- amorphous In-Ga oxide (In:Ga = 1:5), O atom (bonded to 1 In and 2 Ga; 3.84 Å from the defect) at interstitial H (charge -1; as H on metal; nearest metals Ga at 1.6 Å, Ga at 2.9 Å, In at 3.4 Å, In at 3.4 Å and Ga at 3.5 Å): LAK on r2SCAN geometries (remark: such values missed their lab check; a learned potential made the glass; usually not the lowest form at this charge) quadrupole coupling C_Q of ¹⁷O 5.71 MHz
- In-Ga-Zn oxide (amorphous, 1:4:1 metal atomic ratio), O atom (bonded to 2 Ga and 1 Zn at 1.82 to 1.93 Å), non-defective cell, melt-quench realization 6: LAK on r2SCAN geometries (remark: such values missed their lab check; a learned potential made the glass) quadrupole coupling C_Q of ¹⁷O 5.59 MHz
- amorphous In-Ga oxide (In:Ga = 1:2), O atom (bonded to 2 In and 2 Ga; 3.16 Å from the defect) at interstitial H (charge -1; as a hydroxyl; nearest metals Ga at 2.4 Å, Ga at 2.5 Å, Ga at 2.5 Å, In at 2.9 Å and Ga at 3.2 Å): r²SCAN (remark: such values missed their lab check; a learned potential made the glass; metals trap two of the electrons, and in HSE06 such forms are almost never as stable as charge +1) quadrupole coupling C_Q of ¹⁷O 2.44 MHz, field-gradient asymmetry η 0.54
- amorphous GaZnO_x (Ga/Zn = 1/1), O atom (bonded to 1 Ga and 2 Zn; 3.03 Å from the defect) at an O vacancy (charge 0; the missing O was bonded to 2 Ga and 1 Zn; nearest metals Ga at 1.5 Å, Ga at 1.6 Å, Zn at 2.3 Å, Zn at 3.3 Å and Ga at 3.6 Å): LAK on r2SCAN geometries (remark: such values missed their lab check; a learned potential made the glass) quadrupole coupling C_Q of ¹⁷O 5.46 MHz
- amorphous GaZnO_x (Ga/Zn = 2/1), O atom (bonded to 3 Ga; 3.62 Å from the defect) at an O vacancy with one H 3.0 Å away (charge -1; as H on metal; the missing O was bonded to 2 Ga and 2 Zn; the metals nearest to the vacant site are Ga at 1.1 Å, Ga at 1.7 Å, Zn at 2.5 Å, Ga at 3.2 Å and Zn at 3.4 Å): HSE06 on r2SCAN geometries (remark: such values missed their lab check; a learned potential made the glass; metals trap two of the electrons; includes a lasting rearrangement of the glass) quadrupole coupling C_Q of ¹⁷O 6.39 MHz
- amorphous In-Ga-Zn oxide (In:Ga:Zn = 3:1:1), O atom (bonded to 3 In and 1 Ga; 2.67 Å from the defect) at an O vacancy holding one H (charge -1; as H on metal; the missing O was bonded to 4 In; nearest metals In at 2.2 Å, In at 2.3 Å, In at 2.5 Å, In at 2.6 Å and Ga at 3.5 Å): r²SCAN (remark: such values missed their lab check; a learned potential made the glass; it may ionize in a larger cell; metals trap two of the electrons, and in HSE06 such forms are almost never as stable as charge +1; the sign means little, as η is near 1) quadrupole coupling C_Q of ¹⁷O 3.42 MHz, field-gradient asymmetry η 1
- In-Ga-Zn oxide (amorphous, 3:2:1 metal atomic ratio), O atom (bonded to 2 In and 1 Ga; 3.36 Å from the defect) at an O vacancy holding two H (charge 0; as two H on metals; the missing O was bonded to 2 In, 1 Ga and 1 Zn; nearest metals Zn at 1.7 Å, Ga at 2.0 Å, In at 2.8 Å, In at 2.8 Å and In at 3.2 Å): HSE06 on r2SCAN geometries (remark: such values missed their lab check; a learned potential made the glass; includes a lasting rearrangement of the glass) quadrupole coupling C_Q of ¹⁷O 4.58 MHz
- amorphous InGaO_x (In/Ga = 2/1), O atom (neighbours Ga at 1.91 Å (which has 4 O), In at 2.12 Å (5 O), In at 2.21 Å (5 O), In at 2.31 Å (6 O); 2.32 Å from the defect) at an O vacancy (charge 0; the missing O was bonded to 4 In; nearest metals In at 1.7 Å, In at 1.9 Å, In at 2.3 Å, In at 2.4 Å and Ga at 3.5 Å): HSE06 on r2SCAN geometries (remark: such values missed their lab check; a learned potential made the glass; it may ionize in a larger cell) quadrupole coupling C_Q of ¹⁷O 2.59 MHz, field-gradient asymmetry η 0.33
- In-Ga-Zn oxide (amorphous, 2:3:1 metal atomic ratio), O atom (bonded to 1 In and 2 Ga; 3.31 Å from the defect) at an O vacancy holding one H (charge -1; as H on metal; the missing O was bonded to 2 In, 1 Ga and 1 Zn; nearest metals In at 1.7 Å, Zn at 2.2 Å, Ga at 2.3 Å, In at 3.1 Å and Ga at 3.4 Å): LAK on r2SCAN geometries (remark: such values missed their lab check; a learned potential made the glass; it may ionize in a larger cell; metals trap two of the electrons, and in HSE06 such forms are almost never as stable as charge +1) quadrupole coupling C_Q of ¹⁷O 5.39 MHz
- amorphous GaZnO_x (Ga/Zn = 5/1), O atom (bonded to 1 Ga and 3 Zn; 2.92 Å from the defect) at an O vacancy holding one H (charge -1; as H on metal; the missing O was bonded to 2 Ga and 2 Zn; nearest metals Zn at 1.6 Å, Ga at 1.8 Å, Ga at 2.1 Å, Zn at 2.2 Å and Ga at 3.2 Å): r²SCAN (remark: such values missed their lab check; a learned potential made the glass; metals trap two of the electrons) quadrupole coupling C_Q of ¹⁷O 4.01 MHz, field-gradient asymmetry η 0.61